First-principles data

cobalt metal (P63/mmc, hexagonal), freestanding NW (wire axis ∥ [0001], D = 0.58 nm), 10-atom repeat unit; DFT-PBEsol (remark: a lower magnetic state may have been missed); largest atomic magnetic moment 1.92 μB; lowest atomic magnetic moment (negative if opposed to the largest) 1.74 μB; net sum of the atomic magnetic moments (per 10-atom cell) 18.44 μB
ruthenium monoaluminide (Pm-3m, cubic), freestanding 0.63 nm (110) film, 3 atomic layers thick, top surface covered by an ordered hydrogen overlayer at 7.9 atoms nm⁻²; PBEsol on rescaled r²SCAN geometries (remark: functionals differ widely on its moments); largest atomic magnetic moment 0.00 μB